baddeleyite-type hafnium(IV) oxide, barium–barium complex (Ba$_\text{Hf}$–Ba$_\text{Hf}$), charge 0, on the O site with 3 Hf at 2.04 to 2.14 Å, atom: Ba with 10 O at 2.34 to 3.25 Å, part of the defect by r²SCAN ΔSCF (remark: such values missed their lab check, which had only other elements) => Ba 3d XPS chemical shift vs. Ba on the Hf site (q = -2) 2.05 eV, initial-state term of ΔE$_B$(Ba 3d) (reference: Ba on the Hf site, defect charge -2) 2.11 eV, final-state component of the Ba 3d CLS (vs. Ba_Hf with q = -2) -0.06 eV